Calculated properties

DFT-HSE06 predicts that orthorhombic Y₂RhSbO₇ in Imma has a calculated VBM–CBM gap of 2.75 eV.

DFT-HSE06 gives CsPtNpO6 in Imma a size of the largest magnetic moment inside any neptunium atomic sphere of 1.01 Bohr magnetons, a size of the largest magnetic moment inside any oxygen atomic sphere of 0.52 Bohr magnetons and a size of the largest magnetic moment inside any platinum atomic sphere of 0.22 Bohr magnetons.

r2SCAN with spin–orbit coupling gives C7H6AgF3N4O3S in P21 a valence-band spin-splitting energy of 0.00 meV, a valence-band linear Rashba/Dresselhaus spin-splitting coefficient of 0.06 eV Å and a spin-orbit-induced spin splitting in the conduction band of 0.00 meV.

DFT-r2SCAN gives orthorhombic Zn₅Ga₃ in Cmmm a σ_abs/V for a small spherical nanoparticle in water at λ = 400–700 nm of 4.0 μm²/μm³ and a σ_abs/V for a small spherical nanoparticle in water at λ = 700–1350 nm of 0.91 μm²/μm³.